DFT results

TlIn4I5 in Immm, neutral I vacancy (site 1 of 3), 30-atom cell, from the pure elements
functional: vdW-DF-C09
remark: doubtful: it includes the strain energy of another functional's geometry
formation energy E_f: 3.38 eV

SrCuInS3 in No. 63, N_S (6-fold site), 1 out of 18
functional: DFT (PBEsol)
remark: doubtful
net μ_spin per cell: 0.278 Bohr magnetons
largest local magnetic moment (spin contribution): 0.031 Bohr magnetons

Ti6Ir7Al16 in No. 225, Mn_Ir (site 1 of 2), 1 out of 7
functional: LAK
remark: doubtful: it includes the strain energy of another functional's geometry
substitution energy: 3.17 eV

Ca2AuAg in Fm-3m, Pd substituting for Au, 1 in 8
functional: r2SCAN meta-GGA
a: 7.266 angstrom
mean dopant–neighbour distance over the 8 closest atoms: 3.125 angstrom
volume change per atom: -0.313 %

AgPd5Al9 in R3
functional: optB88-vdW
remark: doubtful: it includes the strain energy of another functional's geometry
E_form: -0.66 eV atom⁻¹

TaMo15 in No. 221, V_Mo[0] (site 2 of 4), 32-site supercell
functional: r2SCAN meta-GGA
average outward breathing displacement of the defect's nearest neighbours: -0.015 angstrom
largest displacement magnitude among host-lattice atoms: 0.035 angstrom

CuCd2GaS4 in No. 8, (010) facet, film thickness 3.9 Å
functional: HSE06 hybrid DFT
calculated band gap: 2.68 eV

ordered Hf0.5Zr0.5SeTe in No. 164
functional: HSE06+D3(BJ)
electronic DOS in a window of about ±0.4 eV centered on the Fermi energy: 0.087 states/eV per atom

ZrMnGe, (001)-oriented film, ≈14-Å-thick layer, indices in the ordered crystal's lattice basis
functional: r2SCAN meta-GGA
magnetic moment: 0.76 μB per atom

HfCo8 in No. 139
functional: DFT (PBEsol)
electronic DOS in a window of about ±0.4 eV centered on the Fermi energy: 1.082 states/eV per atom
spin polarization near the Fermi level: -57.75 %
largest local magnetic moment (spin contribution): 1.466 Bohr magnetons

TiRhP in No. 216
functional: HSE06 hybrid DFT
a: 5.694 angstrom
theoretical density: 6.538 g cm⁻³
average nearest-neighbor distance: 2.466 angstrom
mean nearest-neighbour (NN) distance of phosphorus for a coordination number of 4: 2.466 angstrom

ScCu5Ga7 in No. 5, V_Ga[0] (next to 6 Cu, 7 Ga and 1 Sc), 26-atom simulation cell, with respect to the elemental phases
functional: vdW-DF2
remark: doubtful: it includes the strain energy of another functional's geometry
formation energy E_f: -0.03 eV